crystal	symmetry	system	functional	remark	result
Ga2O3 in the amorphous state	-	O atom (bonded to 3 Ga; 2.78 Å from the defect) at an O vacancy (charge 0; the missing O was bonded to 3 Ga; nearest metals Ga at 1.4 Å, Ga at 1.8 Å, Ga at 2.2 Å, Ga at 2.8 Å and Ga at 3.0 Å)	LAK on r2SCAN geometries	such values missed their lab check; a learned potential made the glass	¹⁷O QCC (C_Q) 4.72 MHz
slab model of the orthorhombic Pca21 ZrO2 (011) surface (free-standing, 8 cation layers)	-	bulk P ∥ c, 1 × [substitutional N_O on the +P face, H⁺(ads) on the −P face] per 38 Å² cell	one-shot HSE06 on r2SCAN+rVV10 orbitals and geometries	not checked against measurements; the bare film is only metastable; sensitive to the arrangement of H	Δ(E_vac − E_VBM) relative to the bare film (bulk VBM, mean of the two faces) 0.00 eV
Co	Fm-3m	N-N pair (interstitial N), 108-site supercell	RPBE on rescaled r2SCAN geometries	not checked against measurements	binding energy Eb in the most energetically favorable arrangement identified (positive values indicate attraction) -0.005 eV
a single Mo adatom on two layers of pseudomorphic Ti on Ta(110)	-	-	RPBE	not checked against measurements; the added element's arrangement is assumed	minimum activation energy for surface diffusion by hopping 0.261 eV
F-covered monoclinic HfO2(-111), 18.3 F atoms/nm²	-	ligand transfer F* + TiCl4 → Cl* + TiFCl3, which hands Cl to a top Hf atom (originally bonded to 5 F and 3 O; already with 2 Cl in place of as many F; already 2.8 Å from its original site), 1.31 nm² supercell	r2SCAN+rVV10	not checked against measurements; a ligand has nearly transferred in the adsorbed state; the starting surface has a lower form; the surface is metastable, as it has a lower form	energy of adsorption before the reaction step (negative if bound) -1.13 eV
CoSi	P213	S migration by the interstitial mechanism	r2SCAN + harmonic transition-state theory	not checked against measurements; the small cell strains the interstitial, raising its energy; the small cell strains the saddle, raising its energy; most of the impurity would be trapped at vacancies, so a measured diffusivity would be lower	base-10 logarithm of the diffusivity D (m²/s) at 100 °C -13.0; base-10 logarithm of the diffusivity D (m²/s) at 400 °C -10.7; base-10 logarithm of the diffusivity D (m²/s) at 800 °C -9.6; effective activation energy of diffusivity, −kB d(ln D)/d(1/T), at 400 °C 0.38 eV; log₁₀ of the diffusivity prefactor in m²/s at 400 °C -7.8
OH on Rh(211) in the presence of preadsorbed acac (1.7 ligands/nm²)	-	1.78 nm² cell, acac: acetylacetonate	RPBE//rev-vdW-DF2	the same calculation in rev-vdW-DF2 missed its lab check on clean surfaces; the clean surface's cell may differ in width	adsorption energy relative to that on the clean surface (positive = destabilized) 0.07 eV
a-InGaO (In:Ga = 1:5)	-	O atom (bonded to 3 Ga; 3.25 Å from the defect) at an O vacancy holding one H (charge +1; as H on metal; the missing O was bonded to 3 Ga; nearest metals Ga at 1.7 Å, Ga at 2.1 Å, Ga at 2.2 Å, Ga at 3.4 Å and Ga at 3.6 Å)	DFT-r2SCAN	such values missed their lab check; a learned potential made the glass; the structure isn't a minimum in HSE06	¹⁷O QCC (C_Q) -3.77 MHz; asymmetry parameter of the nuclear quadrupole interaction 0.87
reaction Ru(PhEt)(chd)* → Ru(PhEt)* + chd* on Ru(10-15) precovered with 5.9 NH per nm²	-	1.69 nm² cell, PhEt: ethylbenzene, chd: 1,3-cyclohexadiene	RPBE//rev-vdW-DF2	the layer rearranges into a higher form than its reference, and a lower one may exist; the search may have missed a lower arrangement of the layer; no saddle, as the path falls straight to the products; the top lies below the separated reactants or products	peak energy of the proposed reaction pathway with respect to the gaseous reactant 0.47 eV
I transfer to the surface (AlI3* → AlI2* + I*) on the Al-terminated Al3Ti(110) slab with a preadsorbed Cl layer of 10.0 atoms nm⁻²	-	supercell area of 1.4 nm²	harmonic transition-state theory on RPBE//rev-vdW-DF2	the layer has a lower arrangement that the search missed; the surface itself rearranges; may include a further rebuilding of the surface; may be too fast, as any rise to the separated fragments isn't counted	log₁₀ of the reaction probability per gas-surface collision at 300 °C, without blocking by the layer -19.4
TiN/o-ZrO2/TiN stack in short circuit ((001)-oriented Pca2_1 film, Ti-terminated (111) electrodes)	-	8 cation planes thick, rock-salt TiN strained to fit the film, abrupt single-domain model, polarization counted from cubic fluorite, with 1/2 O added for each outermost cation at its top interface, at the top electrode	RPBE on r2SCAN+rVV10 geometries	the same calculation in r2SCAN+rVV10 missed its lab check; a band edge is near the Fermi level in r2SCAN+rVV10, so carriers may spill into the film; electrons in the film probably pin an interface's barrier; includes any change in the interface's bonding	ΔΦB for electrons (P away from electrode − P toward electrode) 0.18 eV
P on Si's site with added H near the interface of Si2N2O on Si(001)	-	3.5 Å into the Si from interface 1	DFT-HSE06	one site in one model; an unsure charge correction; this method missed its lab check	(+2/+1) charge transition level above the Si VBM 0.71 eV
a shorted capacitor of polar (Pca21) Hf0.5Zr0.5O2 (001) between O-ended IrO2(100) electrodes	-	8 cation planes thick, ordered alloy, rutile IrO2 strained to fit the film, abrupt single-domain model, polarization counted from cubic fluorite, with 1 O added for each outermost cation at its top interface, polarized toward the top interface	PBEsol on r2SCAN+rVV10 geometries	the same calculation in HSE06 missed its lab check; carriers spilled into the film in r2SCAN+rVV10, so barriers and fields reflect a pinned band edge, not the interface	electron SBH at the interface on the tail side of the polarization vector 3.20 eV; Schottky barrier for electrons ΦBn (P toward the contact) 4.50 eV; φBp at the interface where P points from the electrode into the film 0.89 eV; φBp at the interface where P points from the film into the electrode -0.41 eV
BeO	P6_3mc, hexagonal	B4 structure, tensile axis ∥ [0001], uniaxial stress state	DFT-r2SCAN	-	true stress σ at a tensile strain of 11.2% 30.4 GPa; true stress σ at a tensile strain of 12.5% 25.6 GPa
CuCl(110)	-	ligand transfer Cl* + Zn(C2H5)2 → C2H5* + ZnCl(C2H5), which hands C2H5 to a top Cu atom (originally bonded to 3 Cl), 1.60 nm² cell	rev-vdW-DF2//r2SCAN+rVV10	r2SCAN+rVV10 missed its lab check on barriers; the saddle may be that of another motion; the whole slab distorted, so it may not be the real surface	activation barrier relative to the adsorbed state 0.54 eV; transition-state energy relative to the separated reactants -0.06 eV; ETS − E_products(ads) 0.09 eV
non-crystalline In–Ga–Zn oxide with [In]:[Ga]:[Zn] = 3:1:1	-	In atom (with a share of the trapped electrons; neighbours O at 2.16, 2.17 and 2.22 Å; nearest metal In at 3.04 Å; 2.89 Å from the defect) at interstitial H (charge -1; as a hydroxyl; nearest metals Ga at 2.4 Å, Zn at 2.5 Å, In at 2.6 Å, In at 2.8 Å and In at 2.9 Å)	DFT-r2SCAN	such values missed their lab check, which had only other elements; a learned potential made the glass; it may ionize in a larger cell; metals trap two of the electrons, and in HSE06 such forms are almost never as stable as charge +1; includes a lasting rearrangement of the glass	nuclear quadrupole interaction constant C_Q(¹¹⁵In) -153 MHz; asymmetry parameter of the nuclear quadrupole interaction 0.85
MoO(OH)2Cl2 + H2O → MoO(OH)3Cl + HCl protolysis transition state in the gas phase	-	on the singlet potential energy surface	ωB97X-D3(BJ)	-	breaking Mo–Cl bond length 3.05 angstrom; Mayer bond index of the breaking Mo···Cl bond 0.31; breaking H–O bond length 1.37 angstrom; Mayer bond index of the breaking H···O bond 0.28; Mo···O separation in the nascent bond 2.02 angstrom; Mayer bond order of the forming Mo-O bond 0.73
Si vacancy near the interface of nitrided SiO2 on Si0.75Ge0.25(110) strained to Si	-	depth 2.7 Å in Si0.75Ge0.25 from interface 1, site bonded to 2 Ge and 2 Si, EF at VBM of Si0.75Ge0.25, relative to Si	DFT-r2SCAN	one site in one model; a nearby site is lower; a lower state of another sort isn't counted; includes a wider rearrangement of the stack; its rebonding leaves an atom further out short of a bond; not converged with the cell's size; not checked against measurements	formation energy of the +2 charge state 3.80 eV; formation energy of the +1 charge state 3.14 eV
Se2W	-	tungsten recoil atom, 2H, bonded to 6 Se, 150-atom periodic cell, 0 K, lattice optimised with r2SCAN+rVV10, four-index PKA direction [-1 0.5 0.5 0.29], 24° from the closest bond, path 1.0 Å from the Se atom lying 2.3 Å ahead	r2SCAN molecular dynamics	-	peak kinetic energy of any non-PKA atom (29.7 eV recoil) 12.5 eV; peak kinetic energy of any non-PKA atom (32.6 eV recoil) 13.8 eV; peak kinetic energy of any non-PKA atom (35.7 eV recoil) 15.1 eV
non-crystalline In–Ga–Zn oxide with [In]:[Ga]:[Zn] = 1:4:1	-	O atom (bonded to 3 Ga at 1.85 to 1.97 Å), pristine, quenched model 7	LAK on r2SCAN geometries	such values missed their lab check; a learned potential made the glass	¹⁷O QCC (C_Q) 6.03 MHz
one Ne atom on free-standing monolayer 1H-MoS2 with a vacancy of one Mo and all its six S neighbours	-	in its physisorption well	r2SCAN+rVV10	-	total magnetic moment 6 Bohr magnetons
α-cristobalite SiO2(101) with a single-silanol density of 4.9 nm⁻²	-	band of the bend of CH bonded to two C (the 6th highest in wavenumber of 8 such; one mode per cell) at the reacting site after the step O-H* + SiPh(OMe)3 → O-SiPh(OMe)2* + MeOH, 1.6 nm² surface cell	rev-vdW-DF2	such values missed their lab check in r2SCAN+rVV10; the product may have lower forms	harmonic frequency 839 cm⁻¹
boron-doped amorphous silica (4 B per 15 Si, Si30B8O72 supercell)	-	reaction Si-O + HCl → Si-Cl + H-O of one molecule with one Si-O bond, single reaction site picked for a low TS: breaking bond 1.62 Å, first shell of attacked Si 4 O, first shell of leaving O 2 Si, angle at leaving atom 127°	r2SCAN+rVV10	the glass is a bond-switching model	ΔE_ZPE (free gas + empty glass → pre-reactive complex) 0.04 eV; reaction-energy zero-point correction ΔZPE (free gas and pristine glass as reference) 0.14 eV
single hydrogen atom on a suspended single-layer 1H-MoS2 membrane with one sulfur atom missing from its upper side	-	transition-state structure for through-plane transport	rev-vdW-DF2 on r2SCAN+rVV10 geometries	-	total magnetic moment 1 Bohr magnetons
reaction SiH3CH3* → SiH2CH3* + H* on Si-terminated IrSi(011) (axes b < a < c) precovered with 4.4 PF3 per nm²	-	supercell area of 1.57 nm²	RPBE//rev-vdW-DF2	the reactant is unbound in this method, so this means little	activation energy (Ea) relative to the adsorbed reactant state 0.84 eV
C-type O3Y2	-	substitutional fluorine on the oxygen site next to substitutional zirconium on the yttrium site, charge +1, spin 1/2, on the Y site with 6 O at a mean 2.28 Å, about C1 symmetry, nucleus: Y with 6 O at 2.24 to 2.33 Å, 3.62 Å from the atom with the most spin	DFT-HSE06	-	Voronoi spin population of the atom 0.066 electrons; net s-electron spin within the atom's projector augmented-wave sphere 0.001 electrons; p-projected spin magnetization within the atom's PAW sphere 0.009 electrons; d-projected spin magnetization within the atom's PAW sphere 0.032 electrons; atomic f spin population ρf (PAW sphere) 0.003 electrons
Si	Fd-3m, cubic	Hf_Si at the 30° Shockley partial, Burgers vector 1/6⟨112⟩, line along ⟨110⟩, glide plane (111), core structure: glide set, with its core atoms paired along the line, one defect per 15.4 Å of line	HSE06 on r2SCAN geometries	not checked against measurements	lowest-formation-energy charge state in the dislocation core, EF at midgap 0.00 e; thermodynamically stable defect charge state in bulk, midgap Fermi level 0.00 e
non-polar orthorhombic (Pbcn) HfO2 with Sn on 6.25% of the cation sites	-	clamped to the polar phase's (001) plane at -2% biaxial strain, in its own lowest orientation, one quasi-random Hf30Sn2O64 cell	DFT-r2SCAN	not checked against measurements	computed band gap (counting any defect levels) 5.0 eV
gas-phase formation of TaH2(CH3)Cl2 and SiH3CH3 from TaH(CH3)2Cl2 and SiH4 via ligand exchange	-	-	ωB97M-V//ωB97X-D3(BJ)	not checked against measurements	ΔHr(T = 298 K) 7.4 kJ/mol; Gibbs free energy of the products relative to the reactants at 100 °C and 1 bar 2.5 kJ/mol; Gibbs free energy of the products relative to the reactants at 200 °C and 1 bar 1.2 kJ/mol; Gibbs free energy of the products relative to the reactants at 300 °C and 1 bar -0.2 kJ/mol; Gibbs free energy of the products relative to the reactants at 400 °C and 1 bar -1.5 kJ/mol
a 6-atom Sb cluster on monolayer MoTe2	-	lowest form found, unreacted with the surface	r2SCAN+rVV10	this method missed its lab check	per-atom dissociation energy of the supported cluster into isolated adatoms 1.97 eV; detachment energy of one atom to an isolated adatom 2.43 eV; E_bind per atom, free-atom reference (positive = stable) 2.37 eV; splitting energy into 4-atom + 2-atom adsorbed clusters 1.38 eV; splitting energy into 3-atom + 3-atom adsorbed clusters 2.45 eV
(10-10) surface of GaN with one NH2 bonded to each outermost gallium atom and one H to each outermost nitrogen atom	-	etch step *Ga + *NH + HF(g) + HF(g) → *Ga-F + *NH-H + HF(g) (HF splitting its H-F bond over Ga and NH, with a second HF as the proton's relay), cell area 0.99 nm²	rev-vdW-DF2//r2SCAN+rVV10	not checked against measurements; other bonds change too	reaction energy from separated reactants to separated products -0.29 eV
reaction Mo(N(CH3)2)* → Mo(CH3NCH2)* + H* on Mo/Si-terminated tetragonal MoSi2(110)	-	-	RPBE//rev-vdW-DF2	this method puts whole depositions too far uphill	reaction energy relative to isolated adsorbed species, without coadsorbate interactions 0.76 eV